Formula; Space group; Functional; Result
Ra5SrO6; C2/m; r²SCAN+SOC; "spin splitting of the valence band 0.00 meV; valence-band spin-splitting constant 0.00 eV Å; conduction band spin-splitting energy 0.00 meV; conduction-band spin-splitting coefficient α 0.00 eV Å"
C12H22Si2; P21/c, No. 14; HSE06 hybrid DFT; "theoretical direct gap E_g^dir 5.40 eV; theoretical energy gap including spin-orbit interaction 5.33 eV"
Ga5Fe2Zr4; P2/m, No. 10; r2SCAN meta-GGA; formation enthalpy -0.4 eV atom⁻¹
Al3Ru2La2; C2/m, No. 12; r2SCAN meta-GGA; "5d orbital population per La atom (occupied states) 2.2; centre of gravity of the occupied La 5d states with respect to the Fermi energy -2.30 eV; 4f orbital population per La atom (occupied states) 0.2; centre of gravity of the occupied La 4f states with respect to the Fermi energy -1.43 eV; 4d orbital population per Ru atom (occupied states) 7.6; centre of gravity of the occupied Ru 4d states with respect to the Fermi energy -2.06 eV"